HSE predicts that a complex of hafnium-site yttrium and hafnium-site aluminum (Y_Hf–Al_Hf) in baddeleyite-type hafnium dioxide (charge -1, spin 1/2, about C1 symmetry, nucleus: Hf with 7 O at 2.03 to 2.28 Å, 3.71 Å from the atom with the most spin) (remark: this charge is never the stable one; the isotropic part lacks core polarization) has a principal ¹⁷⁷Hf hyperfine value (smallest in size) of -2.49 MHz, a principal ¹⁷⁷Hf hyperfine value (middle in size) of -5.29 MHz and a principal ¹⁷⁷Hf hyperfine value (largest in size) of -5.69 MHz.